Computed values

Task: estimate the DFT-r2SCAN result for Ca2Cu3ZnAs4 (P-4m2).
Answer: absorption cross section per particle volume (C_abs/V) for a small sphere immersed in water, 400 to 700 nm 12 μm²/μm³ and absorption cross section per particle volume (C_abs/V) for a small sphere immersed in water, 700 to 1350 nm 9.2 μm²/μm³